Formula & Space group & Functional & Remark & Harmonic mean of the directional hole effective masses [m₀] \\
\hline
CsSrBiBr6 & P312 & PBEsol+D3(BJ) & doubtful & 7.505 \\
tetragonal BiAg₂GaS₄ & I-4 & MS-B86bl & - & 0.763 \\
Li2InBS4 & I-4 & rMGGAC & doubtful & 1.140 \\
tetragonal ZrSi₄C₅ & I-4 & LAK & doubtful & 1.365 \\
ScSb3STe5 & Pm & r2SCAN+D3(BJ) & - & 0.238 \\
tetragonal MgZnSi₂Sb₄ & I-4 & N12 & - & 0.117 \\
orthorhombic KMg₂InSe₂S₂ & Fmm2 & PBEsol & doubtful & 0.970 \\
orthorhombic SrCaMgBiSb & Cmc2₁ & r2SCAN & - & 0.218 \\